First-principles data

Compound	Symmetry	Functional	DMC correction to the cohesive energy [eV atom⁻¹]
rock-salt CaS	Fm-3m	diffusion Monte Carlo on cohesion (with LDA's fixed nodes, against r²SCAN)	-0.15
SrMg2Sb2	P-3m1, No. 164	diffusion Monte Carlo on cohesion (with LDA's fixed nodes, against r²SCAN)	-0.11
Ca2MgO3	P-3m1, No. 164	diffusion Monte Carlo on cohesion (with LDA's fixed nodes, against r²SCAN)	-0.18
arsenolite (As4O6)	-	diffusion Monte Carlo on cohesion (with LDA's fixed nodes, against r²SCAN)	-0.04
Na2TeI6	P21/c, No. 14	diffusion Monte Carlo on cohesion (with LDA's fixed nodes, against r²SCAN+rVV10)	-0.12
zinc-blende MgTe	-	diffusion Monte Carlo on cohesion (with LDA's fixed nodes, against r²SCAN)	0.05
SiI4	Pbcn, No. 60	diffusion Monte Carlo on cohesion (with LDA's fixed nodes, against r²SCAN)	0.10
Sb4B19O2N17Br5F	P1, No. 1	diffusion Monte Carlo on cohesion (with LDA's fixed nodes, against r²SCAN+rVV10)	-0.11
double perovskite Sr2YSbO6	-	diffusion Monte Carlo on cohesion (with LDA's fixed nodes, against r²SCAN)	0.10
anti-Ruddlesden–Popper Ba4As2O	-	diffusion Monte Carlo on cohesion (with LDA's fixed nodes, against r²SCAN+rVV10)	-0.27
Ba3SeO6	R-3, No. 148	diffusion Monte Carlo on cohesion (with LDA's fixed nodes, against r²SCAN)	-0.13
K2Na4PI3	P-3m1, No. 164	diffusion Monte Carlo on cohesion (with LDA's fixed nodes, against r²SCAN)	0.07